The reaction Ru(tmm)(CO)3 → RuC7H6O3* (in which the surface's O-H bond parts; Ru(tmm)(CO)3 = tricarbonyl(trimethylenemethane)ruthenium) at a full inhibitor layer of (dimethylamino)trimethylsilane (bound by SiMe3(NMe2) + H* → SiC3H9* + C2H7N; 3.1 per nm²), less one molecule per cell, on m-HfO2(-111) with surface hydroxyls present as bridging OH (2.3 nm⁻²) and terminal OH (2.3 nm⁻²) (simulation cell cross-section 1.31 nm²) was studied in rev-vdW-DF2//r2SCAN+rVV10 (remark: not checked against measurements; the reference layer relaxed to a lower form), where its apparent activation energy relative to the separated reactants equals 0.61 eV, its reaction barrier from the adsorbed state equals 0.91 eV, its inhibitor-induced shift in transition-state energy (inhibited minus uninhibited surface, each at its best site) equals 0.60 eV and its reaction energy before product desorption, relative to the separated reactants equals -0.13 eV.